Crystal  Space group  experiment  Functional  Site magnetic moment (max.) [Bohr magnetons]  Magnetisation μ_0M [T]  Spin polarization ratio at the Fermi energy (absolute value) [%]  Lowest energy among non-FM spin configurations, referenced to FM [meV per magnetic atom]
MnB  I41/amd, No. 141  MnB (Pnma): saturation moment per atom = 0.96 μB (0 K)  DFT-PBE  1.65  1.17  26  2